Calculated properties

dried a-SiO<sub>2</sub> with strained, exposed Si sites and 1.4 free OH/nm², reaction AsH3 → AsH2* + H* (with the H going to the surface's O, opening one of the surface's Si-O bonds), in-plane cell area 1.45 nm² | r2SCAN+rVV10 (remark: one patch of a glass that a learned potential made; the slab has a lower form) | H-O distance of the bond formed in the reaction, in the product geometry: 0.96 Å | As-Si distance of the bond formed in the reaction, in the product geometry: 2.33 Å